DFT results

Formula & Space group & Case & Theory & Result \\
\hline
tetragonal MoAs & P4/nmm & fixed MoSi cell & rSCAN & theoretical bandgap energy 0.00 eV \\
orthorhombic NbRh$_{5}$ & Cmmm & -2.4% (001) biaxial strain & r²SCAN+SOC & DOS within ~0.2 eV of E$_{F}$ 0.746 states/eV per atom; ΔE vs. the undeformed cell 24.18 meV per atom; avg. in-plane stress (+ = tension) -11.76 GPa \\